Formula	Space group	Case	Method	Lowest zone-center optical phonon frequency (negative if imaginary) [cm⁻¹]
Bi₂Mg₂Yb	P3̄m1	-2.4% (0001) biaxial strain	SevenNet-0 (machine-learned potential)	51.18
rock-salt ScN	Fm-3m	+2.4% uniaxial strain along [110], other dimensions held	PET-MAD-S 1.6 (machine-learned potential)	327.9